Calculated properties

the gas-phase dissociative ionization e⁻ + SiHBrI → SiBrI + H⁺ + 2 e⁻ / r2SCAN-D4//ωB97X-D3(BJ) (remark: not checked against measurements) / thermodynamic threshold (T = 0 K) 15.85 eV
(Al, F) co-doped rutile TiO2 with 1 Al replacing Ti and 1 F replacing O in 8 formula units, fully strained (110) epilayer on MoO2, lowest-energy configuration sampled, SG P1, axes as in ideal rutile, a ≤ b / PBEsol (remark: not checked against measurements; undoped rutile TiO2 comes out much too soft; includes local shifts around the defects) / site-averaged Ti polar displacement δa 0.025 angstrom / polar displacement parallel to b averaged over titanium sites 0.029 angstrom / c component of the average Ti polar displacement 0.040 angstrom